Calculated properties

formula, symmetry, system, theory, density of states within about 0.4 eV of the Fermi level [states/eV per atom]
Ti2P, "Pnma, no. 62", -, MS0, 0.726
W6Si3C2N, "P2, no. 3", "(001) biaxial strain, ε = -0.5%", r²SCAN-L, 0.477
PbSn2HgSe4, "P2/m, no. 10", -, hybrid DFT (HSE06), 0.165
Ni2CoAuSe8, "C2/m, no. 12", -, DFT-LDA, 0.528